DFT results

LDA gives a neutral Te vacancy in zinc-blende CdTe in F-43m (32-atom cell) an avg. 1NN radial relaxation around the defect (+ outward, − inward) of -0.433 Å and a greatest distance moved by any host atom of 0.808 Å.

HSE06@PBE gives a nanosheet of β-lead(II) oxide (2 layers) an ionization potential (IP) of 5.61 eV.

PBE gives the fcc gold(001) surface (10.2 Å film) an electronic density of states near the Fermi level (within about 0.2 eV) of 0.265 states/eV per atom.

PBEsol gives a thin (11-20)-oriented layer of Ga2AlAs3 (about 8 Å thick ({110} on the underlying cubic axes), with Sb for the outermost As) an ionization potential (IP) of 4.52 eV.

PBEsol gives a neutral As vacancy (site 2 of 6) in InGaAlAs3 in Pm (24-atom cell) (remark: doubtful) a total magnetization of the cell of 0.176 μB and a max. atomic spin moment ms of 0.012 μB.

PW91 predicts that Cl_{S} in a sheet of PtSSe (1 in 12) (remark: doubtful) has an E_vac − EF of 5.12 eV.

PBEsol predicts that Zn substituting for Cu in MgCu4Sn in F-43m (1 in 16) has an electronic density of states near the Fermi level (within about 0.4 eV) of 0.129 states/eV per atom.

PBEsol gives Al_{Mg} (site 2 of 2) in ordered Mg0.8Zn0.2O in R-3m (1 in 16) (remark: doubtful) a total magnetization of the cell of 0.126 μB and a max. atomic spin moment ms of 0.030 μB.

r2SCAN gives neutral Vac_{Zr} in a sheet of HfZr2S6 (27-atom cell) (remark: doubtful) an E_vac − E_CBM of 5.07 eV.

PBE predicts that InAl2N3 in Cm (remark: doubtful) has an orientationally averaged effective hole mass (harmonic average) of 1.383 m_e.

PBE gives Hf2VC3 in Immm a calculated band-gap energy of 0.00 eV.

PBEsol gives the ordered Ta0.5Nb0.5C(11-20) surface in P-6m2 (4.5 Å film) a γ_surf of 2.83 J m-2.